First-principles data

When a Hf atom (in Cl3Hf; bonded to 3 Cl, and to 2 Si of the surface) of reacted HfCl4 (split into Cl3Hf (on Si) and Cl (on Si)) on bare Si(111), with adatoms and rest atoms (2×2) (coverage 0.65 per nm²) is calculated with r2SCAN ΔSCF on r2SCAN+rVV10 geometries (remark: not checked against measurements; the real surface's full reconstruction is left out; other products may be lower; less sure, as electrons probably drifted into a level that the hole pulls down; less sure for a transition metal in a compound), the XPS chemical shift of Hf 4f7/2 vs. Hf bonded to 4 Cl in HfCl4(g) is -3.32 eV and the final-state term of ΔBE(Hf 4f7/2) vs. gas-phase HfCl4 (reference Hf bonded to 4 Cl) is -2.34 eV.

When the reaction O-H* + MoCl5 → O-MoCl4* + HCl (with that O pulled off the surface) on a-MoO3 with 4.1 OH/nm² (Mo native oxide model) (10 Pa gas pressure, 1.46 nm² cell) is calculated with transition-state theory on rev-vdW-DF2//r2SCAN+rVV10 (remark: this method missed its lab check on sticking probabilities; an upper limit; from a constrained structure, not a true saddle; one patch of a glass that a learned potential made; with estimated vibrations), the Arrhenius activation energy referenced to the adsorbed state at 250 °C is 0.80 eV, the log10 of the first-order rate constant for reaction of the adsorbed species, in s⁻¹, at 250 °C is 5.3 and the log10 γ (γ = reaction probability per collision) at 250 °C is -3.5.

We ran LAK on r2SCAN geometries on an In atom (bonded to 6 O; to 5 O without the defect; 3.75 Å from the defect) at an O vacancy (charge 0; the missing O was bonded to 3 In; nearest metals In at 1.3 Å, In at 2.2 Å, In at 3.0 Å, Zn at 3.3 Å and In at 3.3 Å) in amorphous 5:1:6 indium-gallium-zinc oxide (remark: such values missed their lab check, which had only other elements; a learned potential made the glass; includes a lasting rearrangement of the glass) and found that its C_Q(¹¹⁵In) is 193 MHz.

When S_Ti in α-Ti is calculated with PBEsol (remark: this method missed its lab check), the ΔEf at a hydrostatic volume change ΔV/V0 = -1.5% is -87 meV, the ΔEf at a hydrostatic volume change ΔV/V0 = +1.5% is 82 meV, the change in defect formation energy at -2% biaxial strain in the (001) plane is -11 meV, the change in defect formation energy at +2% biaxial strain in the (001) plane is -76 meV, the E_form(ε = -1%) − E_form(ε = 0), uniaxial σ ∥ [100], lowest-energy orientation is -157 meV and the E_form(ε = +1%) − E_form(ε = 0), uniaxial σ ∥ [100], lowest-energy orientation is -81 meV.

When cubic AlPt3 (crystal structure from r2SCAN) is calculated with LAK + Boltzmann transport with a constant mean free path (remark: the same calculation in r2SCAN missed its lab check; the lattice has imaginary phonons at 295 K in one or more functionals), the apparent carrier concentration from the magnitude of the mean Hall coefficient at 295 K is 3.01 ×10²² cm⁻³ and the Hall mobility per nanometre of carrier mean free path (T = 295 K) is 2.05 cm² V⁻¹ s⁻¹.

When Mn on Zn's site at the intrinsic stacking fault on (111) in ZnSe [F-43m] (charge 0) is calculated with r2SCAN, the Bader charge of Mn at the site nearest the fault plane is 1.14 e, the shortest interatomic distance from Mn at the site adjacent to the fault plane (closest site) is 2.521 Å, the Bader charge of Mn far from the fault is 1.13 e, the dNN(Mn) far from the fault is 2.516 Å and the relaxation volume far from the fault is 4.9 Å³.

When the band of the symmetric C-H stretch of CH3 bonded to O (2 modes per cell) at the reacting site after the step O-H* + SiPh(OMe)3 → O-SiPh(OMe)2* + MeOH on (101)-oriented alpha-cristobalite SiO2 with 4.9 Q3 Si-OH surface sites per nm² (lateral cell size 1.6 nm²) is calculated with r2SCAN+rVV10 (remark: the product may have lower forms), the average bond length for the stretching mode is 1.092 Å and the longitudinal Cartesian force constant between the bonded atoms is 30.1 eV/Å².

We ran rev-vdW-DF2 on the reaction HCHO* → HCO* + H* on Hf/N-terminated HfN(100) (remark: the program warned about an electronic state) and found that its breaking C-H bond distance at the TS is 1.77 Å, its magnitude of the imaginary vibrational wavenumber at the saddle point, slab kept rigid is 772 cm-1, its total net Bader charge of the adsorbed species in the TS geometry is -1.26 e and its zero-point energy contribution to the forward activation barrier is -0.16 eV.

We ran rev-vdW-DF2 on the reaction Ru(acac)2(CO)2* → Ru(acac)(CO)2* + acac* on Ru(0001) precovered with 1.3 acac per nm² (1.59 nm² cell, acac: acetylacetonate) (remark: this method missed its lab check on clean surfaces' barriers; the barrier may be too high, as the path starts above the reactants' lowest state; the saddle is mainly another motion than the bond's breaking) and found that its activation energy from the adsorbed reactant is 1.14 eV.

When the formation of CH3COOH and SiF(OH)3 from CH3C(O)OOH and SiHF(OH)2 in aqueous solution (purely implicit solvation in pure water, undissociated molecules at 1 M) is calculated with ωB97M-V/C-PCM//B3LYP-D4 (remark: checked against only a few measurements), the ΔG_rxn at 25 °C is -443.3 kJ mol⁻¹.

We ran r2SCAN on vacancy-assisted Co migration in Re [P63/mmc, No. 194] (on the Re sublattice, in a pair with one Re vacancy) (remark: not checked against measurements) and found that its migration energy along [001] is 1.78 eV, its upper limit on the migration energy for diffusion in all three dimensions is 1.80 eV, its peak energy of the highest impurity–vacancy exchange step, measured from the most strongly bound impurity–vacancy pair is 1.78 eV and its solute–vacancy binding energy (positive = attractive) is 0.09 eV.

When the reaction O-H* + Ru(tmm)(CO)3 → O-Ru(CO)3(tmm·H)* (Ru(tmm)(CO)3 = tricarbonyl(trimethylenemethane)ruthenium) on disordered RuO2 on Ru(0001) with an OH density of 3.8 nm⁻² (ruthenium native-oxide model) (lateral cell area: 1.57 nm²) is calculated with RPBE//r2SCAN+rVV10 (remark: r2SCAN+rVV10 missed its lab check on barriers; a lower path may exist; includes a change of the surface's moments; its electronic state is in doubt; one patch of a glass that a learned potential made; the adsorbed molecule has a nearly broken bond), the transition-state energy relative to the adsorbed state is -0.02 eV.

We ran HSE06-D3(BJ)//r2SCAN+rVV10 on the reaction AlMe2(OiPr) → AlMe(OiPr)* + Me* (AlMe2(OiPr) = isopropoxodimethylaluminium) on amorphous HfO2 with 6.7 OH per nm² (1.19 nm² cell) (remark: r2SCAN+rVV10 missed its lab check on barriers; includes a rearrangement of the surface; one patch of a glass that a learned potential made) and found that its transition-state energy relative to the adsorbed state is 0.86 eV.

We ran r2SCAN on Te_O in baddeleyite (ZrO2) (O site in a shell of 4 Zr, mean radius 2.21 Å, charge states +4 and +3 with net moments of 0 μB and 1 μB respectively) (remark: it has rearranged away from the named sites; one charge is never the lowest (negative U); such barriers missed their lab check, and real ones can be far lower) and found that its Marcus barrier for electron capture in charge state +4 is 0.07 eV.

When Cu_C in cubic diamond (C) (ground-state configuration in each charge state) is calculated with HSE06, the V_rel (q = 0) is 8.9 Å³, the strain derivative of the formation energy in charge state 0 under tensile biaxial strain in the (001) plane is -458 meV/% and the strain derivative of the defect formation energy under uniaxial tension along [110], charge state 0 is -227 meV/%.

We ran r2SCAN with semicore states on an In atom (bonded to 6 O at 2.11 to 2.34 Å) in In-Ga-O in the amorphous phase (In:Ga at. ratio 2:1) (melt-quench model no. 1, without defects) (remark: such values missed their lab check, which had only other elements; a learned potential made the glass) and found that its C_Q(¹¹⁵In) is -98 MHz.

When an adlayer of Me-amd on Si-terminated CoSi2(111) (1.49 nm² cell, Me-amd: N,N'-dimethylacetamidinate) is calculated with optB88-vdW//rev-vdW-DF2 (remark: not checked against measurements), the coverage-dependent average formation energy per adsorbate, θ = 0.7 nm⁻², relative to CH4, NH3 and H2 in the gas phase is 2.88 eV, the coverage-dependent average formation energy per adsorbate, θ = 1.3 nm⁻², relative to CH4, NH3 and H2 in the gas phase is 3.01 eV, the coverage-dependent average formation energy per adsorbate, θ = 2.0 nm⁻², relative to CH4, NH3 and H2 in the gas phase is 3.07 eV, the coverage-dependent average formation energy per adsorbate, θ = 2.7 nm⁻², relative to CH4, NH3 and H2 in the gas phase is 3.17 eV and the coverage-dependent average formation energy per adsorbate, θ = 3.4 nm⁻², relative to CH4, NH3 and H2 in the gas phase is 3.31 eV.

We ran optB88-vdW//rev-vdW-DF2 on Mo(CH3)F4* + H* -> MoF4* + CH4* on Mo (110) (remark: this method puts whole depositions too far uphill) and found that its energy change of the surface reaction, each species adsorbed on its own is -0.17 eV.

We ran ωB97M-V//ωB97X-D3(BJ) on gaseous ZrEtCl3 (name: trichloro(ethyl)zirconium) and found that its C 2p character of the orbital vacated on vertical ionization is 60 %, its Zr 4d character of the orbital vacated on vertical ionization is 18 %, its H 1s character of the orbital vacated on vertical ionization is 11 % and its root-mean-square radius of the orbital emptied on vertical ionisation is 1.6 Å.

We ran HSE06 on r2SCAN geometries on a Ga atom (bonded to 5 O; to 4 O without the defect; 3.33 Å from the defect) at an O vacancy holding one H (charge +1; as H on metal; the missing O was bonded to 2 In and 1 Zn; nearest metals Zn at 1.8 Å, In at 2.1 Å, In at 2.1 Å, Ga at 3.3 Å and Zn at 3.5 Å) in amorphous InGaZnO4 (cooled at 3 K/ps) (remark: such values missed their lab check; a learned potential made the glass) and found that its ⁷¹Ga quadrupolar coupling constant C_Q is -12.9 MHz.

We ran PBEsol on random vacancies on the Ir sublattice of IrSi [Pnma, No. 62] (6.0 defects per 100 lattice sites, i.e. 12% of the Ir sublattice) and found that its N(EF) is 0.30 states/(eV atom).

We ran CCSD(T)//ωB97X-D3(BJ) on dissociative electron capture by gaseous HfI3 to give HfI2 + I⁻ (remark: not checked against measurements) and found that its thermochemical threshold Eth(0 K) is 0.68 eV.

We ran PBEsol on rescaled r2SCAN geometries on a freestanding 1.75-nm-thick (0001)-oriented thin film of MoP [P-6m2, No. 187] (11 atomic layers thick, Mo-terminated top and bottom, top side covered with 5.5 ordered H adatoms per nm², current in the [1-100] direction at 300 K) (remark: not checked against measurements) and found that its ballistic Landauer conductance per unit width at μ − EF = -0.2 eV is 14.2 G₀/nm, its ballistic Landauer conductance per unit width at μ − EF = -0.1 eV is 13.0 G₀/nm, its ballistic Landauer conductance per unit width at μ − EF = +0.1 eV is 13.1 G₀/nm and its ballistic Landauer conductance per unit width at μ − EF = +0.2 eV is 13.2 G₀/nm.

We ran r2SCAN on V8N [P42/mnm, No. 136] (crystal structure from r2SCAN) and found that its ballistic conductance per unit area across the (001) plane is 1.07 ×10¹⁵ S/m², its ballistic conductance per unit area across the (100) plane is 0.630 ×10¹⁵ S/m², its ballistic conductance per unit area across the (110) plane is 0.652 ×10¹⁵ S/m², its ballistic conductance per unit area across the (101) plane is 1.03 ×10¹⁵ S/m² and its ballistic conductance per unit area across the (111) plane is 0.999 ×10¹⁵ S/m².

When the gas-phase ligand exchange AlH(CH3)2 + SiH2Cl2 → AlH2(CH3) + SiHCl2CH3 is calculated with ωB97M-V//ωB97X-D3(BJ), the Eckart-barrier tunneling enhancement factor at the highest saddle point at 100 °C is 1, the Eckart-barrier tunneling enhancement factor at the highest saddle point at 200 °C is 1, the Eckart-barrier tunneling enhancement factor at the highest saddle point at 300 °C is 1 and the Eckart-barrier tunneling enhancement factor at the highest saddle point at 400 °C is 1.

We ran ωB97M-V//ωB97X-D3(BJ) on the gas-phase dissociative electron attachment e⁻ + Se(NH2)(NEtMe) → Se(NEtMe)⁻ + NH2 (remark: not checked against measurements) and found that its thermochemical threshold Eth(0 K) is 0.76 eV.

We ran CCSD(T)//ωB97X-D3(BJ) on the formation of the BFBr⁺/Br⁻ ion pair in electron collisions with free BFBr2 molecules (remark: not checked against measurements) and found that its thermochemical threshold Eth(0 K) is 8.70 eV.

We ran r2SCAN on a freestanding 1.18-nm-thick (111)-oriented thin film of ScAl3 [Pm-3m, No. 221] (thickness: 5 atomic layers, adsorbate: H (ordered, top side only), coverage: 3.5 atoms/nm²) and found that its separation of atomic planes 1 and 2 from the top after relaxation is 2.404 Å, its separation of atomic planes 2 and 3 from the top after relaxation is 2.386 Å and its separation of atomic planes 3 and 4 from the top after relaxation is 2.380 Å.

When a rearranged form of bare β-Ga2O3(010), after replacing 10.2 O per nm² by S (lateral cell area of 1.37 nm²) is calculated with RPBE//r2SCAN+rVV10 (remark: a rebuilt layer, which a real surface needn't reach), the shift of the vacuum level from the unmodified surface, relative to the potential deep in the slab is -0.31 eV.

When EtCOOH adsorbed on bare α-Al2O3(0001) (coverage 0.73 per nm², intact) is calculated with rev-vdW-DF2//r2SCAN+rVV10 (remark: at best metastable, as a reacted form is lower in r2SCAN+rVV10), the E_slab+ads − E_slab − E_ads,free is -1.57 eV.

When Ti_2 cluster on the clean TiN(100) surface (most stable structure located, not reacted with the substrate) is calculated with PBEsol (remark: the same calculation in r2SCAN+rVV10 missed its lab check), the cluster binding energy per atom vs. separated adatoms on the surface (positive = bound) is 0.80 eV, the reaction energy for cluster(N) → cluster(N−1) + isolated adatom, all adsorbed is 1.61 eV, the energy per atom relative to the bulk metal is 1.58 eV and the energy released per atom on forming the adsorbed cluster from free gas-phase atoms (positive if exothermic) is 4.25 eV.

We ran PBEsol ΔSCF on r2SCAN geometries on Y_Ga in alpha-GaN (charge 0, atom: N with 3 Ga at 1.91 to 1.92 Å and 1 Y at 2.18 Å, 2.2 Å from the defect) (remark: such values missed their lab check) and found that its N 1s BE shift vs. pristine crystal is -0.56 eV.